Compound  Case  Functional  Remark  ⁷¹Ga quadrupolar coupling constant C_Q [MHz]  Asymmetry parameter of the nuclear quadrupole interaction
amorphous InGaZnO4 (a-InGaZnO4)  Ga atom (bonded to 4 O; 3.47 Å from the defect) at an O vacancy holding one H (charge +1; as H on metal; the missing O was bonded to 3 In and 1 Ga; nearest metals In at 2.2 Å, Ga at 2.3 Å, In at 2.3 Å, In at 2.7 Å and Ga at 3.6 Å)  DFT (r2SCAN)  such values missed their lab check; a learned potential made the glass  6.2  0.65